{"compound": "CH3CHCHC adsorbed on Al/Cu-terminated η2-CuAl(001) (axes b < c < a)", "method": "rev-vdW-DF2", "shortest adsorbate-to-substrate C–Al bond distance [Å]": 1.91, "shortest adsorbate-to-substrate C–Cu bond distance [Å]": 2.07, "length of the longest C-C bond within the adsorbed species [Å]": 1.51, "C-H bond length of the adsorbed species [Å]": 1.10}
{"compound": "CH₂CHCCH surface species on a Ni₂Al₃(101̄1) slab with aluminum termination", "method": "rev-vdW-DF2", "shortest adsorbate-to-substrate C–Al bond distance [Å]": 2.01, "longest C-H bond length in the adsorbate [Å]": 1.11, "length of the longest C-C bond within the adsorbed species [Å]": 1.50}